DFT results

## Cs2GeF2Cl4 in I4/mmm, +3% biaxial strain in the (001) plane, other dimensions held
HSE06+BSE results
ground-state direct-exciton binding energy: 1.946 eV
energy of the lowest optically active exciton: 3.425 eV
589 nm refractive index with excitonic contributions included: 1.708

## 3C-SiC in F-43m, +1% biaxial strain in the (110) plane
HSE06 results
calculated lowest direct bandgap: 5.569 eV
observed: unstrained SiC (3C, F-43m): smallest direct gap 5.8 eV (X5v-X1c critical point transition, assigned with band calculation, reflectivity)

## AgGeP in R3m
PBEsol results
remark: without LO-TO splitting
top zone-centre optical mode: 327 cm-1

## ZnAlSbTe in R3m, +1% uniaxial strain along [1-100]
r2SCAN results
static relative permittivity: 11

## Na3Sr3AsSb2 in P-62m, at 1.5 GPa
vdW-DF2 results
softest optical mode frequency at q = 0 (negative if unstable): 85.22 cm-1

## Ga2BNP2 in Cm
vdW-DF2 results
hole conductivity effective mass (directional harmonic mean): 0.221 m_e

## Ga2Al2N3As in Cmm2
PET-OMat-S (machine-learned potential) results
softest optical mode frequency at q = 0 (negative if unstable): 124.6 cm-1

## Ni2AgGa2 in P-3m1, on the lattice of Pt2AgGa2
LDA (VWN) results
electronic density of states near the Fermi level (within about 0.2 eV): 0.561 states/eV per atom

## MgGa2Se3Te in P1
PBEsol results
volume per atom: 27 Å3/atom

## BaSrSn2N4 in I-4, -1% uniaxial strain along [110]
PBEsol results
softest optical mode frequency at q = 0 (negative if unstable): 105.8 cm-1

## HfZrO4 in Pmmn, 2 + 2 superlattice
PBEsol results
calculated electronic band gap: 4.2 eV

## ZrNbNiSi3 in Amm2
HSE06 results
calculated electronic band gap: 0.0 eV